| crystal | symmetry | functional | result |
|---|---|---|---|
| Sc8ZnC4 | C2/m, No. 12 | DFT (r2SCAN) | magnetic moment on the zinc atom -0.07 μ_B |
| BaCa4Pd2 | Ima2 | DFT (r2SCAN) | plasma energy 2.00 eV; root mean square (RMS) electron velocity on the Fermi surface 2.82 ×10⁵ m/s; ρ0 × λ 38.1 ×10⁻¹⁶ Ω m²; smallest intraband plasma frequency 1.52 eV; maximum plasma frequency 2.43 eV; ρλ product along the best axis 28.3 ×10⁻¹⁶ Ω m² |
| Sr2Pt2Ga | Immm, No. 71 | DFT (r2SCAN) | DOS at the Fermi level (SOC included) 0.36 per eV per atom |
| CaNi2P2 | I4/mmm, No. 139 | DFT (r2SCAN) | Fermi-level density of states 0.41 per eV per atom |
| HfZr2FeCu2Al3 | Amm2, No. 38 | DFT (r2SCAN) | modulus of the zirconium nuclear quadrupole coupling e²Qq/h 20.9 MHz; max. NQR freq. (Zr) 6.26 MHz; Vzz(Fe) 0.47 ×10²¹ V/m²; ηQ(Fe) 0.54; Vzz(Cu) -4.45 ×10²¹ V/m²; ηQ(Cu) 0.30 |
| MnTe2 | Pnnm, No. 58 | DFT (r2SCAN) | Mn 3d electron count per atom (filled states) 5.4; band center ε_3d − EF of occupied Mn states -3.75 eV; Te 5s electron count per atom (filled states) 1.9; band center ε_5s − EF of occupied Te states -11.88 eV; Te 5p electron count per atom (filled states) 4.5; band center ε_5p − EF of occupied Te states -3.50 eV |
| Fe11O12 | P-1, No. 2 | r2SCAN+U | C44 64.7 GPa; C55 82.0 GPa; C66 60.3 GPa; C14 -4.4 GPa; C15 5.9 GPa; C16 8.9 GPa |
| Cs2Rb3TlBr6 | C2/m | r2SCAN+rVV10 | Vzz(Cs) 1.33 ×10²¹ V/m²; ηQ(Cs) 0.90; modulus of the cesium nuclear quadrupole coupling e²Qq/h 0.110 MHz; max. NQR freq. (Cs) 0.022 MHz; Vzz(Tl) 1.59 ×10²¹ V/m²; ηQ(Tl) 0.95 |